Simulation summary

Rb2LiRhBr6 in P-3m1 / r2SCAN+rVV10 / net moment 0.00 μB/atom
AgCu2S2 in P-42_1m, no. 113 / GGA-PBEsol / net moment 0.00 μB/atom
BaBeP in P-6m2, no. 187 / GGA-PBEsol / net moment 0.00 μB/atom
Rb2HfS3 in Cmcm, no. 63 / r2SCAN+rVV10 / net moment 0.00 μB/atom
CaTaN2 in P63/mmc / r2SCAN+rVV10 (remark: the magnetic order is undecided) / net moment 0.15 μB/atom
GaAl7 in P4/mmm, no. 123 / r²SCAN / net moment 0.00 μB/atom
Cu2HgSiTe4 in P-42m, no. 111 / r2SCAN+rVV10 / net moment 0.00 μB/atom
TiVH3 in Cmmm, no. 65 / r²SCAN / net moment 0.00 μB/atom
La2TiO4S in Imm2, no. 44 / r²SCAN / net moment 0.00 μB/atom
KBeBr2Cl in C2/m, no. 12 / r2SCAN+rVV10 / net moment 0.00 μB/atom
AgBrF4 in I4/mcm, no. 140 / r2SCAN+rVV10 / net moment 0.00 μB/atom
NaPb2NdS4 in P4/mmm, no. 123 / r2SCAN+rVV10 (remark: 4f moments left out) / net moment 0.00 μB/atom
MgCd7O8 in P3m1, no. 156 / r²SCAN / net moment 0.00 μB/atom
Li2MgH4 in I4/mmm, no. 139 / r²SCAN / net moment 0.00 μB/atom
Li2Hg3PbBi4 in Pmmm, no. 47 / r2SCAN+rVV10 / net moment 0.00 μB/atom
CsLaHg2Cd2 in P-6m2, no. 187 / r²SCAN / net moment 0.00 μB/atom
KYbPo2 in P-3m1, no. 164 / r2SCAN+rVV10 / net moment 0.00 μB/atom
CsY(SO3)2 in Pa-3, no. 205 / r²SCAN / net moment 0.00 μB/atom
Ga2Se3 in C222_1, no. 20 / HSE / net moment 0.00 μB/atom
GaNH2 in P3m1 / HSE06+D3 / net moment 0.00 μB/atom
LuRhZn2 in Fm-3m, no. 225 / r2SCAN+rVV10 / net moment 0.00 μB/atom
BAsF6 in R-3, no. 148 / r²SCAN / net moment 0.00 μB/atom
pyrite-type PtP2 / r²SCAN / net moment 0.00 μB/atom
CsTaO3 in Fd-3m, no. 227 / r²SCAN / net moment 0.00 μB/atom